CuO (copper(II) oxide) (P42/mmc), neutral Li at an interstitial site (Li_i), 32-atom supercell, Cu-rich conditions; MACE-MPA-0 (machine-learned potential); formation enthalpy -0.63 eV